RPBE run on a Si dangling bond (backed by two C and one N) near the interface of nitrided SiO2 on 4H-SiC(11-20), 0.6 Å into the 4H-SiC from interface 1, total charge 0, reaction: Si• + H2O → Si-OH + H (remark: one path at one site in one model; the bonds that change differ from those named; the reactants have a lower arrangement; not checked against measurements) finished: energy of the initial state relative to the neutral dangling bond alone and H2O in the gas = 0.43 eV
r2SCAN+rVV10 run on near-interface Ge dangling bond backed by three Ge, SiO₂ on Ge(001), 1.1 Å into the Ge from interface 2, total charge 0, reaction: Ge• + H2O → Ge-OH + H (remark: one path at one site in one model; the released atom ends up bonded, not free; not checked against measurements) finished: energy of the initial state relative to the neutral dangling bond alone and H2O in the gas = -0.62 eV, energy of the final state relative to the neutral dangling bond alone and H2O in the gas = 0.42 eV